Computed values

Within HSE06@PBE, KRbFBr (Pmmm) is found to have a calculated lowest direct bandgap of 5.817 eV.
Bi3N5 (Imm2) was studied in PET-OMat-S (machine-learned potential), where its bulk modulus K equals 93 GPa.
Within PBEsol, TlSe (P63/mmc) is found to have a density of states within about 0.2 eV of the Fermi energy of 0.512 states/eV per atom and a mean Fermi speed of 5.626 10⁵ m/s.
Within PBEsol, TiRhCu₂Al₈ (P422) is found to have an E_f of -0.24 eV per atom.
ZrPt₂Se₆ (P-3m1) (-2% axial strain in the [1-100] direction) was studied in GFN1-xTB (tight binding) (remark: doubtful: it relaxed to a cell whose proportions differ from the given one's by over 8%), where its density of states within about 0.2 eV of the Fermi energy equals 0.505 states/eV per atom, its ΔE vs. the undeformed cell equals 0.590 meV per atom and its stress along the uniaxial loading direction (positive for tension) equals -1.916 GPa.
Within PBEsol, Na2Co3P2Cl2 (C2/c) is found to have a volume per atom of 16.7 Å³ per atom.
ZrWGe₄ (P2) was studied in PBE, where its volume per atom equals 16.7 Å³ per atom.
NbWTaSi₆ (Fmm2) was studied in MACE-MPA-0 (machine-learned potential), where its lowest zone-centre optic mode frequency (negative when imaginary) equals 117.7 cm-1.